Au2MgZr [#194] was studied in GGA-PBEsol, where its density of states within about 0.2 eV of the Fermi energy equals 0.450 states/eV per atom, its Hill shear modulus equals 53.30 GPa, its E_VRH equals 140.4 GPa, its elastic tensor component C11 equals 200.7 GPa, its elastic tensor component C12 equals 81.95 GPa and its elastic tensor component C13 equals 78.39 GPa.
Within HSE, N2Ra [#15] is found to have a density of states within about 0.2 eV of the Fermi energy of 0.440 states/eV per atom.